DFT results

At the PET-OMAD-S (machine-learned potential) level, ordered Cd0.8Hg0.2S0.4Te0.2Se0.4 (space group Cm) shows an isotropic shear modulus μ (Hill approximation) of 15.08 GPa, a Hill Young's modulus EH of 41.19 GPa, a maximum zone-centre phonon frequency ω_max of the modelled cell of 283.3 cm-1, an enthalpy of mixing ΔH_mix from the Cm end members Cd4HgS2Se3 and Cd4HgS2Te3 of 7.606 meV/atom, a Voigt-Reuss-Hill Poisson ratio ν_VRH of 0.366 and a longitudinal wave speed cL in a polycrystal of 3.460 km s⁻¹.
According to PET-OMat-S (machine-learned potential), ordered Ag5ZnAs0.5P0.5 (space group I4/mmm) has an isotropic shear modulus μ (Hill approximation) of 18.81 GPa, a Hill Young's modulus EH of 52.16 GPa, a maximum zone-centre phonon frequency ω_max of the modelled cell of 216.1 cm-1, an enthalpy of mixing ΔH_mix from the P4/mmm end members Ag5ZnP and Ag5ZnAs of 1.339 meV/atom, a Voigt-Reuss-Hill Poisson ratio ν_VRH of 0.386 and a longitudinal wave speed cL in a polycrystal of 3.462 km s⁻¹.
At the GGA-PBEsol level, Mg2Ir3Sb (space group P-3m1) shows an isotropic shear modulus μ (Hill approximation) of 58.62 GPa, a Hill Young's modulus EH of 158.8 GPa, an elastic constant C11 of 293.6 GPa, an elastic constant C12 of 133.8 GPa, an elastic constant C13 of 112.5 GPa and an elastic constant C33 of 336.7 GPa.
According to PET-MAD-S 1.6 (machine-learned potential), scheelite-type yttrium orthoarsenate has an isotropic shear modulus μ (Hill approximation) of 77.67 GPa, a Hill Young's modulus EH of 199.5 GPa, an elastic constant C11 of 273.4 GPa, an elastic constant C12 of 127.0 GPa, an elastic constant C13 of 94.06 GPa and an elastic constant C33 of 223.9 GPa.
According to r2SCAN+rVV10, CoRhTe2Br2 (space group Pm) has an isotropic shear modulus μ (Hill approximation) of 18.01 GPa, a Hill Young's modulus EH of 45.93 GPa, an enthalpy of mixing ΔH_mix from the R3m end members CoTeBr and RhTeBr of 6.577 meV/atom and a Voigt-Reuss-Hill Poisson ratio ν_VRH of 0.275.
According to SevenNet-0+D3(BJ) (machine-learned potential), SnPtS3Se (space group Cm) has an isotropic shear modulus μ (Hill approximation) of 13.70 GPa, a Hill Young's modulus EH of 36.19 GPa and a Voigt-Reuss-Hill Poisson ratio ν_VRH of 0.321.
At the PET-OMat-S (machine-learned potential) level, Sc3IrGa2Al3 (space group P-62m) shows an isotropic shear modulus μ (Hill approximation) of 67.41 GPa, a Hill Young's modulus EH of 164.7 GPa, an elastic constant C11 of 175.7 GPa, an elastic constant C12 of 45.69 GPa, an elastic constant C13 of 71.01 GPa and an elastic constant C33 of 161.0 GPa.
At the GGA-PBEsol level, InAl3P2Sb2 (space group Cmm2) shows an isotropic shear modulus μ (Hill approximation) of 32.18 GPa, a Hill Young's modulus EH of 82.60 GPa, a Voigt-Reuss-Hill Poisson ratio ν_VRH of 0.283 and a Vickers hardness predicted by an empirical model of 4.859 GPa.
At the EAM (force field) level, Ta3Mo5 (space group I4mm) shows an isotropic shear modulus μ (Hill approximation) of 99.24 GPa, a Hill Young's modulus EH of 261.3 GPa, an elastic constant C11 of 371.9 GPa, an elastic constant C12 of 162.2 GPa, an elastic constant C13 of 175.2 GPa and an elastic constant C33 of 364.6 GPa.
At the EAM (force field) level, Pd3Cu2 (space group P4/mmm) shows an isotropic shear modulus μ (Hill approximation) of 43.86 GPa, a Hill Young's modulus EH of 120.4 GPa, an elastic constant C11 of 228.6 GPa, an elastic constant C12 of 104.0 GPa, an elastic constant C13 of 144.2 GPa and an elastic constant C33 of 175.3 GPa.
According to PET-OMat-S (machine-learned potential), CsAgBr3 (space group I4/mmm) has an isotropic shear modulus μ (Hill approximation) of 4.48 GPa, a Hill Young's modulus EH of 11.80 GPa, a maximum zone-centre phonon frequency ω_max of the modelled cell of 211.0 cm-1, a Voigt-Reuss-Hill Poisson ratio ν_VRH of 0.316, a longitudinal wave speed cL in a polycrystal of 1.914 km s⁻¹ and a polycrystalline shear wave velocity of 0.992 km s⁻¹.
At the PET-OMAD-S (machine-learned potential) level, CaPd4Zn2 (space group I4/mmm) shows an isotropic shear modulus μ (Hill approximation) of 25.26 GPa, a Hill Young's modulus EH of 70.93 GPa, an elastic constant C11 of 145.7 GPa, an elastic constant C12 of 133.5 GPa, an elastic constant C13 of 85.92 GPa and an elastic constant C33 of 204.2 GPa.
At the WC level, Ca3PClI2 (space group P4/mmm) shows an isotropic shear modulus μ (Hill approximation) of 22.85 GPa, a Hill Young's modulus EH of 56.77 GPa, an elastic constant C11 of 90.33 GPa, an elastic constant C12 of 14.95 GPa, an elastic constant C13 of 9.90 GPa and an elastic constant C33 of 80.98 GPa.
At the MACE-MPA-0 (machine-learned potential) level, Ba2CaFeO6 (space group Fm-3m) shows an isotropic shear modulus μ (Hill approximation) of 43.22 GPa, a Hill Young's modulus EH of 112.4 GPa, an elastic constant C11 of 150.8 GPa, an elastic constant C12 of 65.72 GPa, an elastic constant C44 of 43.69 GPa and a Voigt-Reuss-Hill Poisson ratio ν_VRH of 0.301.
According to MACE-MPA-0 (machine-learned potential), LaPt4Au8 (space group I4/mmm) has an isotropic shear modulus μ (Hill approximation) of 28.20 GPa, a Hill Young's modulus EH of 78.64 GPa, an elastic constant C11 of 198.9 GPa, an elastic constant C12 of 91.47 GPa, an elastic constant C13 of 94.12 GPa and an elastic constant C33 of 163.2 GPa.
According to PET-MAD-S 1.6 (machine-learned potential), Be3ZnTe3S (space group R3m) has an isotropic shear modulus μ (Hill approximation) of 39.12 GPa, a Hill Young's modulus EH of 96.45 GPa, an enthalpy of mixing ΔH_mix from the P-43m end members Be3ZnTe4 and Be3ZnS4 of 62.89 meV/atom, a Voigt-Reuss-Hill Poisson ratio ν_VRH of 0.233, a longitudinal wave speed cL in a polycrystal of 4.819 km s⁻¹ and a polycrystalline shear wave velocity of 2.843 km s⁻¹.
According to PET-MAD-S 1.6 (machine-learned potential), Rb2KAt3 (space group P-3m1) has an isotropic shear modulus μ (Hill approximation) of 2.40 GPa, a Hill Young's modulus EH of 6.61 GPa, an elastic constant C11 of 12.26 GPa, an elastic constant C12 of 5.47 GPa, an elastic constant C13 of 8.83 GPa and an elastic constant C33 of 10.21 GPa.
According to MACE-MPA-0 (machine-learned potential), ordered CuZn1.5Hg0.5BSe4 (space group C2) has an isotropic shear modulus μ (Hill approximation) of 24.92 GPa, a Hill Young's modulus EH of 66.44 GPa, a maximum zone-centre phonon frequency ω_max of the modelled cell of 510.8 cm-1, an enthalpy of mixing ΔH_mix from the I-4 end members CuHg2BSe4 and CuZn2BSe4 of 1.917 meV/atom, a Voigt-Reuss-Hill Poisson ratio ν_VRH of 0.333 and a longitudinal wave speed cL in a polycrystal of 4.160 km s⁻¹.
According to MACE-MPA-0+D3(BJ) (machine-learned potential), ordered PbIn1.5Ga0.5O4 (space group R-3m) has an isotropic shear modulus μ (Hill approximation) of 30.22 GPa, a Hill Young's modulus EH of 83.02 GPa, a maximum zone-centre phonon frequency ω_max of the modelled cell of 563.8 cm-1, an enthalpy of mixing ΔH_mix from the Fd-3m end members PbIn2O4 and PbGa2O4 of -13.28 meV/atom, a Voigt-Reuss-Hill Poisson ratio ν_VRH of 0.373 and a longitudinal wave speed cL in a polycrystal of 4.403 km s⁻¹.
According to PET-OMat-S (machine-learned potential), ordered Ag2Al0.5Ga0.5 (space group P321) has an isotropic shear modulus μ (Hill approximation) of 31.04 GPa, a Hill Young's modulus EH of 83.13 GPa, a maximum zone-centre phonon frequency ω_max of the modelled cell of 234.5 cm-1, an enthalpy of mixing ΔH_mix from the P-62m end members Ag2Al and Ag2Ga of 0.379 meV/atom, a Voigt-Reuss-Hill Poisson ratio ν_VRH of 0.339 and a longitudinal wave speed cL in a polycrystal of 3.861 km s⁻¹.
At the rigid-ion Morse (force field) level, SrCa3Zn4O8 (space group Pm) shows an isotropic shear modulus μ (Hill approximation) of 49.46 GPa, a Hill Young's modulus EH of 123.7 GPa, a maximum zone-centre phonon frequency ω_max of the modelled cell of 764.7 cm-1, an enthalpy of mixing ΔH_mix from the Pnma end members SrZnO2 and CaZnO2 of 14.27 meV/atom, a Voigt-Reuss-Hill Poisson ratio ν_VRH of 0.251 and a longitudinal wave speed cL in a polycrystal of 5.477 km s⁻¹.
According to PET-OMat-S (machine-learned potential), SrPd2Au4 (space group I4/mmm) has an isotropic shear modulus μ (Hill approximation) of 30.75 GPa, a Hill Young's modulus EH of 83.79 GPa, an elastic constant C11 of 140.6 GPa, an elastic constant C12 of 101.8 GPa, an elastic constant C13 of 64.85 GPa and an elastic constant C33 of 170.4 GPa.
At the HSE06 level, ordered MgTe0.75S0.25 (space group Cm) shows an isotropic shear modulus μ (Hill approximation) of 14.47 GPa, a Hill Young's modulus EH of 38.80 GPa, an enthalpy of mixing ΔH_mix from the P63mc end members MgTe and MgS of 41.10 meV/atom, a Voigt-Reuss-Hill Poisson ratio ν_VRH of 0.341, a longitudinal wave speed cL in a polycrystal of 4.149 km s⁻¹ and a polycrystalline shear wave velocity of 2.038 km s⁻¹.
At the LDA level, ordered CdSe0.25Te0.75 (space group Amm2) shows an isotropic shear modulus μ (Hill approximation) of 15.28 GPa, a Hill Young's modulus EH of 41.40 GPa, a Voigt-Reuss-Hill Poisson ratio ν_VRH of 0.354, a longitudinal wave speed cL in a polycrystal of 3.386 km s⁻¹, a polycrystalline shear wave velocity of 1.607 km s⁻¹ and a ΘD (elastic) of 169.6 K.
According to r2SCAN+D3(BJ), ordered Hf0.25Zr0.25Ti0.5SSe (space group C2/m) has an isotropic shear modulus μ (Hill approximation) of 26.26 GPa, a Hill Young's modulus EH of 63.83 GPa and a Voigt-Reuss-Hill Poisson ratio ν_VRH of 0.215.
At the PET-MAD-S 1.6 (machine-learned potential) level, Ti3MoIr2 (space group Cmmm) shows an isotropic shear modulus μ (Hill approximation) of 83.95 GPa, a Hill Young's modulus EH of 218.9 GPa, a Voigt-Reuss-Hill Poisson ratio ν_VRH of 0.304, a longitudinal wave speed cL in a polycrystal of 5.108 km s⁻¹, a polycrystalline shear wave velocity of 2.713 km s⁻¹ and a ΘD (elastic) of 364.8 K.
At the r²SCAN level, BaYCuSe3 (space group P21/m) shows an isotropic shear modulus μ (Hill approximation) of 27.73 GPa, a Hill Young's modulus EH of 69.84 GPa, a Voigt-Reuss-Hill Poisson ratio ν_VRH of 0.259, a longitudinal wave speed cL in a polycrystal of 3.995 km s⁻¹, a polycrystalline shear wave velocity of 2.278 km s⁻¹ and a ΘD (elastic) of 250.4 K.
According to GFN1-xTB (tight binding), In6P4SbAs (space group C222) has an isotropic shear modulus μ (Hill approximation) of 15.26 GPa, a Hill Young's modulus EH of 42.27 GPa, a maximum zone-centre phonon frequency ω_max of the modelled cell of 339.8 cm-1, a Voigt-Reuss-Hill Poisson ratio ν_VRH of 0.385, a Vickers hardness predicted by an empirical model of 2.304 GPa and a longitudinal wave speed cL in a polycrystal of 4.040 km s⁻¹.
According to MACE-MPA-0 (machine-learned potential), LaSc2In3 (space group P4/mmm) has an isotropic shear modulus μ (Hill approximation) of 19.03 GPa, a Hill Young's modulus EH of 51.49 GPa, an elastic constant C11 of 61.40 GPa, an elastic constant C12 of 54.80 GPa, an elastic constant C13 of 54.80 GPa and an elastic constant C33 of 80.52 GPa.
According to PET-MAD-S 1.6 (machine-learned potential), Ba2PbF6 (space group Immm) has an isotropic shear modulus μ (Hill approximation) of 25.74 GPa, a Hill Young's modulus EH of 68.37 GPa, a Voigt-Reuss-Hill Poisson ratio ν_VRH of 0.328, a longitudinal wave speed cL in a polycrystal of 4.168 km s⁻¹, a polycrystalline shear wave velocity of 2.109 km s⁻¹ and a ΘD (elastic) of 263.8 K.
According to PET-OMAD-S (machine-learned potential), Hf6ZrNbN8 (space group P3m1) has an isotropic shear modulus μ (Hill approximation) of 147.1 GPa, a Hill Young's modulus EH of 369.2 GPa, an elastic constant C11 of 458.5 GPa, an elastic constant C12 of 159.2 GPa, an elastic constant C13 of 139.0 GPa and an elastic constant C33 of 471.9 GPa.
At the EAM (force field) level, CoNi2Cu2 (space group P-3m1) shows an isotropic shear modulus μ (Hill approximation) of 65.04 GPa, a Hill Young's modulus EH of 170.1 GPa, an elastic constant C11 of 258.4 GPa, an elastic constant C12 of 116.8 GPa, an elastic constant C13 of 75.47 GPa and an elastic constant C33 of 276.6 GPa.